{"compound": "CuGe64", "space_group": "No. 166", "system": "chlorine interstitial", "method": "r2SCAN meta-GGA", "volume that one added Cl atom takes up [Å³]": 19.4, "change of the cell's net moment with one Cl atom added [μB]": 0.00}
{"compound": "LuSnSbO6", "space_group": "No. 149", "method": "r2SCAN meta-GGA", "formation energy [eV per atom]": -2.33}